DFT results

InAs [F-43m, no. 216], slip by 1/6[11-2] on the (111) plane, glide-set plane, 2% in-plane biaxial compression
functional: LDA on r²SCAN geometries
remark: not checked against measurements
unstable SFE with out-of-plane relaxation only: 1162 mJ/m²
generalised stacking fault energy at complete slip, with relaxation restricted to the normal direction: 33.0 mJ/m²

SiC [P63mc], slip by 1/3[1-100] on (0001), 6H polytype, in the glide set, under 2% compressive biaxial strain in the plane
functional: r2SCAN meta-GGA
remark: not checked against measurements
unstable SFE with out-of-plane relaxation only: 3434 mJ/m²
fractional slip displacement at the energy maximum, relaxed only along the plane normal: 0.5
ideal shear strength (atoms relaxed only normal to the slip plane): 63.01 GPa
generalised stacking fault energy at complete slip, with relaxation restricted to the normal direction: 2.5 mJ/m²

ZnO [P63mc, no. 186], slip by 1/3[-12-10] on the (10-10) plane, interlayer distance across the slip plane: 1.87 Å
functional: LDA on r²SCAN geometries
remark: not checked against measurements
unstable SFE with out-of-plane relaxation only: 1162 mJ/m²

GaP [F-43m, no. 216], slip by 1/2[1-10] on the (111) plane, glide set
functional: r2SCAN meta-GGA
remark: not checked against measurements
unstable stacking fault energy γ_usf with in-plane relaxation also allowed: 1437 mJ/m²
position of the unstable stacking fault as a fraction of the slip vector (normal and lateral relaxation): 0.75

BN [F-43m, no. 216], slip by 1/2[1-10] on the (111) plane, on the shuffle plane, hole density n_h = 10×10²⁰ /cm³ (free carriers)
functional: PBEsol on r²SCAN geometries
remark: not checked against measurements
unstable SFE with out-of-plane relaxation only: 6885 mJ/m²

CdTe [F-43m, no. 216], slip by 1/2[1-10] on the (111) plane, glide set
functional: r2SCAN meta-GGA
remark: not checked against measurements
unstable stacking fault energy γ_usf with in-plane relaxation also allowed: 502 mJ/m²
position of the unstable stacking fault as a fraction of the slip vector (normal and lateral relaxation): 0.25

AlAs [F-43m, no. 216], slip by 1/2[1-10] on the (111) plane, on the shuffle plane, hole density n_h = 2×10²⁰ /cm³ (free carriers)
functional: r2SCAN meta-GGA
remark: not checked against measurements
unstable stacking fault energy γ_usf with in-plane relaxation also allowed: 1134 mJ/m²
position of the unstable stacking fault as a fraction of the slip vector (normal and lateral relaxation): 0.5

Hf [P63/mmc, no. 194], slip by 1/3[2-1-10] on the (0001) plane
functional: PBEsol on r²SCAN geometries
remark: not checked against measurements
unstable SFE with out-of-plane relaxation only: 596 mJ/m²

Ge [Fd-3m], slip by 1/6[11-2] on (111), in the glide set, under 2% compressive biaxial strain in the plane
functional: PBEsol on r²SCAN geometries
remark: not checked against measurements
unstable SFE with out-of-plane relaxation only: 1547 mJ/m²
generalised stacking fault energy at complete slip, with relaxation restricted to the normal direction: 53.8 mJ/m²

RuAl [Pm-3m, no. 221], slip by 1/2[1-11] on the (110) plane, 2% biaxial tensile strain in the plane
functional: LDA on r²SCAN geometries
remark: not checked against measurements
unstable SFE with out-of-plane relaxation only: 1109 mJ/m²
generalised stacking fault energy at complete slip, with relaxation restricted to the normal direction: 791 mJ/m²

C [Fd-3m, no. 227], slip by 1/2[1-10] on the (111) plane, shuffle plane, 2% in-plane biaxial tension
functional: PBEsol on r²SCAN geometries
remark: not checked against measurements
unstable SFE with out-of-plane relaxation only: 9576 mJ/m²

IrAl [Pm-3m, no. 221], slip on (110) with slip vector [001], 2% biaxial compressive strain in the plane
functional: LDA on r²SCAN geometries
remark: not checked against measurements
unstable SFE with out-of-plane relaxation only: 1744 mJ/m²

AlN [P63mc, no. 186], slip by 1/3[-12-10] on the (10-10) plane, slip between atomic layers 1.82 Å apart, 3% tension along the plane normal, energies as enthalpies at fixed normal stress
functional: HSE06 on r²SCAN geometries
remark: not checked against measurements
unstable SFE with out-of-plane relaxation only: 2540 mJ/m²

Pd [Fm-3m, no. 225], slip by 1/6[11-2] on the (111) plane, 3% out-of-plane compression, with work against the resulting constant stress counted in the energy
functional: RPBE on r²SCAN geometries
remark: not checked against measurements
unstable SFE with out-of-plane relaxation only: 272 mJ/m²
generalised stacking fault energy at complete slip, with relaxation restricted to the normal direction: 165 mJ/m²

Ag [Fm-3m, no. 225], slip by 1/2[1-10] on the (111) plane
functional: RPBE on r²SCAN geometries
remark: not checked against measurements
unstable SFE with out-of-plane relaxation only: 252 mJ/m²

PdGe [Pnma, no. 62], slip on (010) with slip vector [001], slip between adjacent atomic layers 1.78 Å apart, cell setting with b < a < c
functional: LDA on r²SCAN geometries
remark: not checked against measurements
unstable SFE with out-of-plane relaxation only: 1353 mJ/m²